Simulation summary

compound & symmetry & functional & result \\
\hline
C14 HfOs₂ & - & r²SCAN & plasma frequency ω_p 2.86 eV; Fermi velocity v_F (rms) 2.42 ×10⁵ m/s; product of resistivity and mean free path 16.5 ×10⁻¹⁶ Ω m²; minimum unscreened plasma frequency 2.49 eV; largest principal plasma frequency 3.49 eV; resistivity × MFP along the best axis 11.8 ×10⁻¹⁶ Ω m² \\
Ce3ThO8 & Pm-3m & r²SCAN shifted to the HSE06 gap & direct absorption edge (α = 10 μm⁻¹) 3.77 eV; 589 nm absorption coefficient due to k-conserving transitions 0.00 per μm; η_max of an ideal 0.5 μm thick solar cell (direct transitions only) 0.8 % \\
LaScRh₂Ga₂ & #164 & r²SCAN & heat of formation -0.92 eV per atom \\
NaTl₂SbO₆ & #146 & r²SCAN & ⟨q_Bader⟩(Na) 0.88 e; ⟨q_Bader⟩(Tl) 1.62 e; ⟨q_Bader⟩(Sb) 3.01 e; ⟨q_Bader⟩(O) -1.19 e \\
YbPtGa & #62 & r²SCAN & density of states at the Fermi level with spin-orbit coupling 1.62 per eV per atom \\
Sr₂Au₅Ga₂ & #123 & r²SCAN & computed energy band gap 0.00 eV \\
C₁₆H₁₃FO₂S & #2 & HSE06 & computed smallest valence-to-conduction band separation at the same k-point 3.54 eV; bandgap calculated with spin–orbit coupling (SOC) 3.51 eV \\
AsIF₃ & #7 & r²SCAN+rVV10 & size of the I NMR quadrupolar coupling C_Q 1568 MHz; maximum iodine nuclear quadrupole resonance (NQR) frequency 461 MHz \\
Co5MnS8 & F-43m & r²SCAN & C11 171 GPa; C12 73.3 GPa; C44 62.5 GPa \\
FrAgMgS2 & Cmme & r²SCAN+rVV10 & m_e* along b 0.42 mₑ; electron effective mass along [100] 0.44 mₑ; electron effective mass along c 0.63 mₑ \\
C₁₃H₁₄CuN₄O₂S & #2 & HSE06 & computed smallest valence-to-conduction band separation at the same k-point 2.17 eV \\
Rb₂Np₃O₈(TeO₃)₂ & #2 & r²SCAN+U & energy above the ground-state hull 0.0 meV per atom; calculated density 6.01 g/cm3 \\